First-principles data

r2SCAN predicts that orthorhombic Hf2Co2Ga (Immm, orthorhombic) has a log moment slope with log volume of 3.18 and a hydrostatic bulk modulus of 156 GPa.
r2SCAN predicts that tetragonal Hf2TiTaN (P4/mmm, tetragonal) has an electrons per atom (filled shells, Hf 5d) of 2.9, a band centre from the Fermi level (filled shells, Hf 5d) of -2.07 eV, an electrons per atom (filled shells, Ti 3d) of 2.6, a band centre from the Fermi level (filled shells, Ti 3d) of -1.89 eV, an electrons per atom (filled shells, Ta 5d) of 4.0 and a band centre from the Fermi level (filled shells, Ta 5d) of -1.30 eV.
r²SCAN+rVV10 predicts that trigonal KNaThCl6 (P-31c, trigonal) has a band centre from the valence band top (filled shells, Cl 3p) of -0.80 eV.
HSE06 gives triclinic C16H28N6O16U2 (P-1, triclinic) a calculated band gap of 3.53 eV.